| compound | case | method | result |
|---|---|---|---|
| AlN | Al-site Li, defect charge +1, electron spin 3/2, point symmetry close to C_3v | r2SCAN on HSE06 geometries | net spin on all the Al atoms 0.00 electrons; net spin on all the Li atoms 0.12 electrons; net spin on all the N atoms 2.89 electrons |
| α-Al₂O₃ | Al-site Hg, charge state 0, total spin 1/2, approximate point group C1 | r2SCAN on HSE06 geometries | net spin on all the Al atoms -0.01 electrons; net spin on all the Hg atoms 0.23 electrons; net spin on all the O atoms 0.78 electrons |